[HSE06 ΔSCF on r2SCAN+rVV10 geometries] bare (101) surface of anatase TiO2, F atom (bonded to Si, and to Ti of the surface; one of 2 alike) of intact adsorbed SiF4, θ = 0.86 nm⁻² (remark: its lab check passed, but had no case like this; at best metastable, as a reacted form is lower): F 1s core-level binding energy (CLBE, from the surface's pre-adsorption vacuum level, aligned to one measured peak) = 691.37 eV
[HISS] bixbyite indium sesquioxide in Ia-3, #206, pair made of a F-on-O substitution and the In vacancy, In site, CN = 6 (O), d_avg = 2.19 Å, M = 2 μB (q = +2), 1 μB (q = +1) (remark: the same atoms are lower as another defect; this method missed its lab check): (1+/2+) level relative to the valence band maximum = 1.13 eV, (1+/2+) level's depth below the conduction band minimum = 2.42 eV
[r2SCAN+rVV10] amorphous InGaZnO4 surface model (OH coverage = 6.9 nm⁻²), band of the Si-H stretch of SiH2 bonded to two O (the higher in wavenumber of 2 such; one mode per cell) at the reacting site after the step O-H* + O-SiH2(NEt2)* → (O)2SiH2* + HNEt2 (earlier: SiH2(NEt2)2 binds at O-H and loses NEt2 as HNEt2), cell area 1.2 nm² (remark: not checked against measurements; one small patch, and a learned potential made the glass; the product may have lower forms): surface-normal component of the infrared intensity per cell = 110 km/mol
[r2SCAN] Ga-site vacancy close to the Al2O3/In0.5Ga0.5As(001) interface (As-terminated substrate), 8.3 Å into the In0.5Ga0.5As from interface 1, the upper As-terminated (001) face of In0.5Ga0.5As against Al2O3, at a site bonded to 4 As, Fermi level at the VBM of In0.5Ga0.5As, against α-Ga (remark: one site in one model; not checked against measurements): formation energy, charge state -3 = 4.01 eV
[PBE0-D3(BJ)//ωB97X-D3(BJ)] reactant complex of the gas-phase abstraction Rh(EtCp)(chd) + CH3 → Rh(cyclo[C(CHCH3)CHCHCHCH])(chd) + CH4, doublet; chd: 1,3-cyclohexadiene (remark: not checked against measurements): enthalpy relative to the separated reactants at 298 K = -5.7 kJ mol⁻¹
[RPBE ΔSCF on r2SCAN+rVV10 geometries] clean Pt(111) surface, Si atom (in Cl3Si; bonded to 3 Cl, and to Pt of the surface) of reacted Si2Cl6 (split into Cl3Si (on Pt), Cl2Si (on Pt) and Cl (on Pt)), θ = 0.94 nm⁻² (remark: its lab check passed, but had no case like this; other products may be lower): Si 2p3/2 core-level binding energy (CLBE, Fermi-level reference, aligned to one measured peak) = 101.38 eV
[transition-state theory on RPBE with r2SCAN+rVV10's prefactor] zinc adatom on rhenium (0001) (remark: the same calculation in r2SCAN+rVV10 missed its lab check on barriers): Γ_hop per path in the easiest direction at 25 °C = 3.1e+10 s⁻¹, Γ_hop per path in the easiest direction at 100 °C = 7.2e+10 s⁻¹
[HSE06 on r2SCAN geometries] amorphous In-Zn oxide (In:Zn = 5:1), In atom (bonded to 6 O; to 5 O without the defect; 2.87 Å from the defect) at interstitial H (charge -1; as a hydroxyl; nearest metals Zn at 2.5 Å, Zn at 2.7 Å, In at 2.8 Å, In at 2.8 Å and In at 2.9 Å) (remark: such values missed their lab check, which had only other elements; a learned potential made the glass; it may ionize in a larger cell; metals trap two of the electrons, and in HSE06 such forms are almost never as stable as charge +1): QCC C_Q for In-115 = 320 MHz